DFT results

Q: What does r²SCAN+rVV10 give for BeAlAsSe (space group R3m)?
A: The G is 46 GPa and the modulus of elasticity in tension is 115 GPa.

Task: estimate the r²SCAN+rVV10 result for BaPtH3 (space group I4/mmm).
Answer: G 22.5 GPa and modulus of elasticity in tension 59 GPa